DFT results

| crystal | symmetry | functional | remark | formation enthalpy [eV atom⁻¹] | measured |
|---|---|---|---|---|---|
| TaNbW₈Mo₂ | Cm | HSE06 hybrid DFT | - | -0.1 | - |
| Ni4Ag | R-3m | HSE06 hybrid DFT | doubtful | 0.0 | - |
| Cd₃ZnO₄ | I4/mmm | vdW-DF | - | -1.3 | - |
| Ta₃TiW₂C₃ | P3m1 | DFT (PBEsol) | - | -0.5 | - |
| Cd₃S₂Se | P4̄m2 | r2SCAN meta-GGA | - | -0.8 | - |
| ZrTiSi | Ima2 | r2SCAN meta-GGA | - | -0.7 | - |
| Ga₅P₃Sb₂ | R3m | DFT (PBEsol) | - | -0.2 | - |
| Cu₂ZnHfSe₄ | I4̄2m | MACE-MPA-0 (machine-learned potential) | - | -0.6 | - |
| TiAuZn | P4mm | HSE06 hybrid DFT | - | -0.3 | - |
| MgPtSi | F4̄3m | RPA@r2SCAN | - | -0.5 | - |
| Zn2Sn2AsBi2Sb | P1 | r2SCAN meta-GGA | - | -0.1 | - |
| MnV₂S₄ | P1̄ | SevenNet-0 (machine-learned potential) | not the ground state | -0.9 | - |
| MgAs₃P | Pc | r2SCAN meta-GGA | - | -0.3 | - |
| Ca₃Bi₂ | P3̄m1 | PET-OMAD-S (machine-learned potential) | - | -0.9 | formation enthalpy = -448 kJ/mol (La2O3 type (D5_2), 298 K) |
| HfZrSe2Te2 | P3m1 | r2SCAN+rVV10 | - | -1.3 | - |
| CaPb₄Se₄S | I4/m | PET-OMat-S (machine-learned potential) | - | -0.8 | - |
| SrBO₃ | P1 | LAK | doubtful: it includes the strain energy of another functional's geometry | -2.6 | - |
| CaAuZn2Sn | I4mm | AM05 | - | -0.4 | - |
| LaAuGa₆ | P4/mmm | r2SCAN meta-GGA | - | -0.5 | - |
| Rb₂LaAgI₆ | P3̄m1 | r2SCAN meta-GGA | - | -1.6 | - |
| VTaO₅ | C2/c | DFT (PBEsol) | - | -2.6 | - |
| BeZn₄SSe₄ | R3m | DFT (PBEsol) | - | -0.7 | - |
| Sr2K2NiO2S2 | I4/mmm | r2SCAN meta-GGA | - | -1.7 | - |
| Y2SbTe | R-3m | HSE06 hybrid DFT | - | -1.5 | - |